First-principles data

Y6Co2Zn (space group Immm), Mn substituting for Co (9-fold site), 1 in 8; MACE-MPA-0 (machine-learned potential); ΔE_sub 0.89 eV
TiNb3CN3 (space group Pm-3m), Si substituting for C, 1 in 4; hybrid DFT (HSE06) (remark: doubtful: it includes the strain energy of another functional's geometry); ΔE_sub 4.38 eV
ZrIrSn (space group P-62c), Ga substituting for Sn, 1 in 12; DFT (r2SCAN); ΔE_sub -0.29 eV
RbICl (space group #2), point defect Na_Rb, 1 of 10 replaced; BEEF-vdW (remark: doubtful: it includes the strain energy of another functional's geometry); ΔE_sub 0.66 eV
nickel cobalt sulfide (space group #141), point defect In_Ni, 1 of 4 replaced; PET-OMat-S (machine-learned potential); ΔE_sub 0.59 eV
γ′-TaCo3, point defect Hf_Co, 1 of 24 replaced; DFT (r2SCAN) (remark: doubtful); ΔE_sub 1.27 eV
Ga5P3Se3 (space group #6), point defect S_Se (2-fold site), 1 of 9 replaced; PBEsol+D3 (remark: doubtful: it includes the strain energy of another functional's geometry); ΔE_sub -0.31 eV
calcium orthostannate (space group #55), point defect Ba_Ca, 1 of 8 replaced; r²SCAN+rVV10+SOC (remark: doubtful: it includes the strain energy of another functional's geometry); ΔE_sub 1.64 eV
Au7Cu2 (space group #189), point defect Hg_Au (12-fold site), 1 of 21 replaced; DFT (PBEsol); ΔE_sub 0.08 eV
La2InBi5 (space group #65), point defect Hg_In, 1 of 4 replaced; BEEF-vdW (remark: doubtful: it includes the strain energy of another functional's geometry); ΔE_sub 0.19 eV
La2Cr2C3 (space group #12), point defect Mo_Cr, 1 of 8 replaced; r²SCAN+rVV10; ΔE_sub -0.04 eV
Zr5AlSn3 (space group P63/mcm), Pb substituting for Al, 1 in 4; DFT (r2SCAN); ΔE_sub 0.74 eV
chalcopyrite copper gallium telluride (space group #122), point defect Li_Cu, 1 of 8 replaced; vdW-DF-cx (remark: doubtful: it includes the strain energy of another functional's geometry); ΔE_sub -1.67 eV
Ti2GeO6 (space group #136), point defect Hf_Ti, 1 of 8 replaced; PET-OMat-S (machine-learned potential); ΔE_sub -1.29 eV
La4Au3Ag (space group #6), point defect Ba_La (site 4 of 4), 1 of 16 replaced; r²SCAN+SOC (remark: doubtful: it includes the strain energy of another functional's geometry); ΔE_sub 0.55 eV
Heusler FeCo2Ga, point defect Sn_Co, 1 of 16 replaced; DFT (PBEsol); ΔE_sub 2.59 eV
LaYSbBi (space group R3m), Se substituting for Sb, 1 in 7; N12 (remark: doubtful: it includes the strain energy of another functional's geometry); ΔE_sub -1.55 eV
MgZn5S3Se3 (space group #8), point defect Au_Zn (site 4 of 5), 1 of 15 replaced; WC (remark: doubtful: it includes the strain energy of another functional's geometry); ΔE_sub 2.36 eV
Ta2AlC MAX phase (space group P63/mmc), Co substituting for Al, 1 in 8; DFT (r2SCAN); ΔE_sub 1.35 eV
V3Co (space group Pm-3n), Fe substituting for V, 1 in 24; DFT (PBEsol); ΔE_sub 0.26 eV
Sc2Zr3C4 (space group #12), point defect Ta_Zr (6-fold site), 1 of 9 replaced; PET-OMat-S (machine-learned potential); ΔE_sub -0.12 eV
Hf5Si3 (space group #193), vanadium-on-silicon substitution, 1 of 12 replaced; hybrid DFT (HSE06); ΔE_sub 3.04 eV
Zr4NiSn (space group #124), point defect Sb_Sn, 1 of 4 replaced; DFT (PBEsol); ΔE_sub -0.47 eV
Ba2Au4Ga3Sb (space group #21), point defect K_Ba, 1 of 6 replaced; DFT (r2SCAN); ΔE_sub 1.44 eV
ThCr2Si2-type SrRh2As2, point defect Pb_As, 1 of 10 replaced; hybrid DFT (HSE06); ΔE_sub 1.21 eV
In2Ga6As5Sb3 (space group #156), point defect Se_Sb (next to 1 Ga and 3 In), 1 of 9 replaced; SG4 (remark: doubtful: it includes the strain energy of another functional's geometry); ΔE_sub -0.84 eV
Zr6ZnN (space group #2), point defect Hf_Zr (13-fold site), 1 of 18 replaced; optB88-vdW (remark: doubtful: it includes the strain energy of another functional's geometry); ΔE_sub 0.00 eV
ScCu5Sn2 (space group #123), point defect Hf_Sc, 1 of 4 replaced; vdW-DF2 (remark: doubtful: it includes the strain energy of another functional's geometry); ΔE_sub 0.80 eV
B3P2As (space group Pmm2), Be substituting for B (site 2 of 4), 1 in 12; DFT (PBEsol); ΔE_sub 1.01 eV
Zr2Ta2WC5 (space group C2/m), Hf substituting for Zr, 1 in 6; r²SCAN+D3(BJ); ΔE_sub -0.10 eV
ZrSnPt3Se10 (space group #156), point defect Bi_Se (site 7 of 10), 1 of 30 replaced; vdW-DF2; ΔE_sub 0.35 eV
FeGa4Al (space group #140), point defect Ge_Al, 1 of 4 replaced; hybrid DFT (HSE06) (remark: doubtful); ΔE_sub 0.58 eV